[r2SCAN+rVV10] Nb_5 cluster on the clean α-Al₂O₃(0001) surface, lowest-energy structure lying parallel to the surface (remark: the flat form isn't level): shortest Nb-Nb bond length in the cluster = 2.33 angstrom, shortest distance to a surface O atom = 2.13 angstrom, net spin magnetization of the cluster by Hirshfeld partitioning = 0.7 μ_B, energy to detach the cluster from the support with its shape held frozen (positive if bound) = 9.14 eV
[r2SCAN+rVV10] 6-atom Nb cluster on the bare TiC(100) surface, most stable three-dimensional or standing geometry: shortest Nb-Nb bond length in the cluster = 2.37 angstrom, shortest distance to a surface C atom = 2.00 angstrom, cluster charge by Bader (QTAIM) partitioning = 1.97 e, net spin magnetization of the cluster by Hirshfeld partitioning = 0.6 μ_B, energy to detach the cluster from the support with its shape held frozen (positive if bound) = 15.63 eV
[r2SCAN+rVV10] supported cluster of 2 niobium atoms on bare β-Si₃N₄(0001), most stable three-dimensional or standing geometry (remark: an atom lies within the surface; the surface is metastable, as it has a lower form): shortest Nb-Nb bond length in the cluster = 2.27 angstrom, shortest distance to a surface N atom = 2.16 angstrom, cluster charge by Bader (QTAIM) partitioning = 2.50 e, net spin magnetization of the cluster by Hirshfeld partitioning = 0.5 μ_B, energy to detach the cluster from the support with its shape held frozen (positive if bound) = 10.01 eV
[r2SCAN+rVV10] cluster of 3 Nb atoms on the bare monoclinic HfO₂(1̄11) surface, most stable three-dimensional or standing geometry (remark: the heaped form may be barely stable, or a saddle): shortest Nb-Nb bond length in the cluster = 2.19 angstrom, shortest distance to a surface O atom = 2.01 angstrom, cluster charge by Bader (QTAIM) partitioning = 0.68 e, net spin magnetization of the cluster by Hirshfeld partitioning = 0.6 μ_B, energy to detach the cluster from the support with its shape held frozen (positive if bound) = 4.58 eV
[r2SCAN+rVV10] Nb_4 supported on non-terminated Si(100) with a p(2×2) buckled-dimer structure, lowest-energy structure lying parallel to the surface (remark: an atom lies within the surface; the flat form isn't level): shortest Nb-Nb bond length in the cluster = 2.66 angstrom, shortest distance to a surface Si atom = 2.55 angstrom, cluster charge by Bader (QTAIM) partitioning = 2.60 e, net spin magnetization of the cluster by Hirshfeld partitioning = 1.4 μ_B, energy to detach the cluster from the support with its shape held frozen (positive if bound) = 14.03 eV